First-principles data

r2SCAN-D4//PBE0-D3(BJ) gives the gas-phase reaction Si(iPr)(OMe)3 → SiH(OMe)3 + propene (remark: not checked against measurements) a single-step enthalpy barrier at 298 K of 324.2 kJ/mol.